Computed values

We ran SevenNet-l3i5 (machine-learned potential) on CsCl-type YCu and found that its average volume per atom is 21 Å³/atom.